LiTaO3 (R-3c) by LDA => theoretical band gap 3.38 eV; vs measured: LiTaO3 (R3c): band gap = 4.8 eV
monoclinic ZrWSe2Te2 (No. 10) by PBE+D3(BJ) => density 8.134 g/cm³, mean distance to the nearest neighbour 2.660 Å, lattice constant a 6.141 Å, lattice constant b 3.589 Å, lattice constant c 6.383 Å, β of the conventional cell 93.03 °